Computed values

Formula & Symmetry & Case & Functional & Remark & Result \\
\hline
CS14 & R-3m & - & r²SCAN+rVV10+SOC & - & hole mass (harmonic mean over directions) 2.612 m_e \\
cubic Sr2HfSnO6 & Fm-3m & at a pressure of 10 GPa & r²SCAN & - & lattice constant a 8.031 Å; density 7.289 g/cm³; mean distance to the nearest neighbour 2.171 Å; mean distance from the Sn site to its 6 nearest neighbours 2.003 Å \\
hexagonal CsMnBr3 (cesium manganese bromide) & P63/mmc & - & PBEsol+U & not the ground state; doubtful & hole mass (harmonic mean over directions) 0.927 m_e \\
tetragonal AgAl3P2Se2 & P-4m2 & - & HSE06 & - & theoretical smallest direct gap 2.243 eV \\
rhombohedral La2GeCl2 & R-3m & +0.8% (0001) biaxial strain & r²SCAN+D3(BJ) & - & volume 30.8 Å³ per atom \\
cubic Rb3RhH6 & Fm-3m & at a pressure of 1.5 GPa & HSE06 & - & volume 15.7 Å³ per atom \\
orthorhombic Nb4WCr3N4 & Amm2 & - & MACE-MPA-0 (machine-learned potential) & - & volume 11.6 Å³ per atom \\
K2ZrTaO6 & Fm-3m & - & LDA & - & lowest optical phonon at the zone centre (negative if imaginary) 127.7 cm⁻¹ \\
Ti4CrS4 & I4/m & - & optPBE-vdW & - & volume 15.9 Å³ per atom \\
TiCu2Zn & P4/mmm & - & HSE06 & doubtful: it includes the strain energy of another functional's geometry & formation energy -0.03 eV per atom \\
cubic Rb2AgBiF6 & Fm-3m & in the unit cell of Rb2AgYF6 & DD-r²SCANH & - & theoretical smallest direct gap 6.746 eV; median energy of the optical transitions 14.33 eV \\
monoclinic Au8Zn2Ga & C2/m & - & WC & - & density of states within about 0.4 eV of the Fermi level 0.273 states/eV per atom \\